Calculated properties

Task: estimate the PBEsol on r²SCAN+rVV10 geometries result for a freestanding (110)-oriented tetragonal ZrO2 (P42/nmc) thin film with a thickness of 6 cation layers (indexed on a 3.6 × 3.6 × 5.2 Å cell, with 1 H2O taken up on each face per 26 Å² cell) (remark: the same calculation in r2SCAN+rVV10 missed its lab check; it may have no barrier to the lower form; only metastable).
Answer: surface energy γ (mean of both faces, relative to the crystal and free H2O at 0 K) 0.73 J/m² and energy of adsorption on the initially bare film, per H2O (negative when energetically favoured) -1.808 eV